{"compound": "the gas-phase reaction HfCp2Me2 + HF → HfCp2MeF + CH4", "method": "transition-state theory on ωB97M(2)//PBE0-D3(BJ)", "remark": "not checked against measurements; the reactants first form a complex; the barrier from the reactants' complex may be much higher", "log10 of the rate per molecule in s⁻¹ under 100 Pa of the co-reactant (200 °C)": 1.8, "log10 of the rate per molecule in s⁻¹ under 100 Pa of the co-reactant (300 °C)": 1.9, "log10 of the rate per molecule in s⁻¹ under 100 Pa of the co-reactant (400 °C)": 2.0}